Calculated properties

| Formula | Space group | Method | Lowest Γ-point phonon frequency excluding acoustic modes (imaginary reported as negative) [cm^-1] |
|---|---|---|---|
| Pb3Sn2TiO9 | Pm | MACE-MPA-0+D3(BJ) (machine-learned potential) | -58.10 |